In5P2AsSb2 (Cm), neutral In vacancy (next to 1 P and 3 Sb), 30-atom cell, from the pure elements; r²SCAN+D3(BJ) (remark: doubtful: it includes the strain energy of another functional's geometry); formation energy 2.52 eV
Si5C3Ge2 (Cm), Ga substituting for Si (site 5 of 5), 20% Ga; PBEsol; density of states within about 0.4 eV of the Fermi level 0.120 states/eV per atom
D022-Ga<sub>3</sub>Ti(100) surface, d<sub>slab</sub> = 5.7 Å; r²SCAN (remark: doubtful: it includes the strain energy of another functional's geometry); surface energy 1.62 J/m²
titanium boride (TiB) (Pnma), Nb-for-Ti substitution, 1 out of 16; r²SCAN+SOC (remark: doubtful: it includes the strain energy of another functional's geometry); substitution energy 0.04 eV